| Compound | Symmetry | System | Theory | Distance from the Se atom to its nearest neighbour, Al (charge +1) [Å] | Displacement of the Se atom from the lattice site (charge +1) [Å] | Distance from the Se atom to its nearest neighbour, Al (charge 0) [Å] | Displacement of the Se atom from the lattice site (charge 0) [Å] | Distance from the Se atom to its nearest neighbour, Al (charge -1) [Å] | Displacement of the Se atom from the lattice site (charge -1) [Å] |
|---|---|---|---|---|---|---|---|---|---|
| monoclinic ordered Ga0.125Al0.875N | Cm, monoclinic | Se_{N}, an ordered alloy, on the 4b site with 3 Al + 1 Ga neighbours at a mean 1.90 Å | HSE06 | 2.27 | 0.07 | 2.28 | 0.16 | 2.28 | 0.23 |